Computed values

r2SCAN meta-GGA predicts that NaLuS2 (space group R-3m) (+1.5% biaxial strain in the (0001) plane) has an energy relative to the unstrained cell of 4.013 meV/atom and a mean in-plane stress, positive in tension of 1.947 GPa.

GGA-PBEsol gives La2Br4ICl (space group Amm2) (+3.6% shear strain between [010] and [100]) an energy relative to the unstrained cell of 2.545 meV/atom and a shear stress of 0.700 GPa.

WC predicts that CsPb2F5 (space group I4/mmm) (-0.8% uniaxial strain along [100]) has an energy relative to the unstrained cell of 0.247 meV/atom and a uniaxial stress, positive in tension of -0.586 GPa.

PET-OMat-S (machine-learned potential) gives MoRu4Co (space group R3) (+1.6% biaxial strain in the (0001) plane, other dimensions held) an energy relative to the unstrained cell of 12.84 meV/atom and a mean in-plane stress, positive in tension of 8.840 GPa.

PBEsol+D3(BJ) predicts that AlN (aluminum nitride) (-2.4% biaxial strain in the (10-10) plane) has an energy relative to the unstrained cell of 15.33 meV/atom and a mean in-plane stress, positive in tension of -9.779 GPa.

HSE06 hybrid DFT predicts that Ta4W (space group R-3m) (-3% uniaxial strain along [11-20]) (remark: doubtful) has an energy relative to the unstrained cell of 10.94 meV/atom.

GGA-PBEsol predicts that Ba2LaTaO6 (space group R-3) (-1.2% biaxial strain in the (10-10) plane) has an energy relative to the unstrained cell of 1.762 meV/atom and a mean in-plane stress, positive in tension of -1.826 GPa.

GGA-PBEsol predicts that BeHg2Zn2Se5 (space group I-4m2) (-2.4% uniaxial strain along [100]) has an energy relative to the unstrained cell of 2.851 meV/atom and a uniaxial stress, positive in tension of -1.628 GPa.

r²SCAN+D3(BJ) predicts that ordered As2Se1.5Te1.5 (space group Cm) (-1% biaxial strain in the (100) plane) has an energy relative to the unstrained cell of 1.677 meV/atom and a mean in-plane stress, positive in tension of -1.075 GPa.

rVV10 predicts that Sr2Mg3O5 (space group Immm) (+1.6% uniaxial strain along [001]) has an energy relative to the unstrained cell of 1.696 meV/atom and a uniaxial stress, positive in tension of 2.697 GPa.

PET-OMat-S+D3(BJ) (machine-learned potential) predicts that TeSe2 (space group C2) (-2% uniaxial strain along [010]) (remark: doubtful: it relaxed to a cell whose proportions differ from the given one's by over 8%) has an energy relative to the unstrained cell of 0.943 meV/atom and a uniaxial stress, positive in tension of -0.550 GPa.

r²SCAN+rVV10 gives GeBi4Te7 (space group P-3m1) (+1.5% shear strain between [1-100] and [0001]) an energy relative to the unstrained cell of 0.558 meV/atom and a shear stress of 0.362 GPa.

GGA-PBEsol gives Hg2Cd2Se3Te (space group Pm) (+1.5% biaxial strain in the (100) plane) an energy relative to the unstrained cell of 3.277 meV/atom and a mean in-plane stress, positive in tension of 1.158 GPa.

PET-OMat-S (machine-learned potential) gives β-WB (space group Cmcm) (+1.2% uniaxial strain along [010]) an energy relative to the unstrained cell of 1.391 meV/atom and a uniaxial stress, positive in tension of 3.512 GPa.

MACE-MPA-0 (machine-learned potential) gives ScMoN3 (space group Ama2) (+1.5% biaxial strain in the (100) plane) an energy relative to the unstrained cell of 2.662 meV/atom and a mean in-plane stress, positive in tension of 2.070 GPa.

GGA-PBEsol gives Li2TaNbO6 (space group Amm2) (+1% biaxial strain in the (001) plane) an energy relative to the unstrained cell of 1.210 meV/atom and a mean in-plane stress, positive in tension of 1.390 GPa.

PET-OMat-S (machine-learned potential) predicts that BiSbV2O8 (space group P2) (+1.5% biaxial strain in the (100) plane) has an energy relative to the unstrained cell of 0.846 meV/atom and a mean in-plane stress, positive in tension of 0.482 GPa.

PBEsol+D3(BJ) predicts that GaAl2P3 (space group I-4m2) (-2% biaxial strain in the (001) plane) has an energy relative to the unstrained cell of 6.870 meV/atom and a mean in-plane stress, positive in tension of -2.784 GPa.

GGA-PBEsol gives ordered Sc0.5In0.5N (space group R3m) (+1.5% uniaxial strain along [0001], other dimensions held) an energy relative to the unstrained cell of 2.126 meV/atom and a uniaxial stress, positive in tension of 3.393 GPa.

WC gives KAlSbH (space group R3m) (-1% biaxial strain in the (0001) plane) an energy relative to the unstrained cell of 1.262 meV/atom and a mean in-plane stress, positive in tension of -0.875 GPa.

r2SCAN meta-GGA gives ZrMo2O8 (zirconium molybdate) (space group C2/c) (-1.6% uniaxial strain along [010]) an energy relative to the unstrained cell of 0.659 meV/atom and a uniaxial stress, positive in tension of -1.026 GPa.

optPBE-vdW gives GeSb4Se7 (space group P-3m1) (+1.5% shear strain between [1-100] and [0001]) an energy relative to the unstrained cell of 0.366 meV/atom and a shear stress of 0.286 GPa.

PET-MAD-S 1.6 (machine-learned potential) gives MgTi2O4 (space group Fd-3m) (+1% uniaxial strain along [001]) an energy relative to the unstrained cell of 0.394 meV/atom and a uniaxial stress, positive in tension of 1.242 GPa.

Stillinger-Weber (force field) gives CdZn3SeTe3 (space group Amm2) (+1% biaxial strain in the (010) plane) an energy relative to the unstrained cell of 1.604 meV/atom and a mean in-plane stress, positive in tension of 0.917 GPa.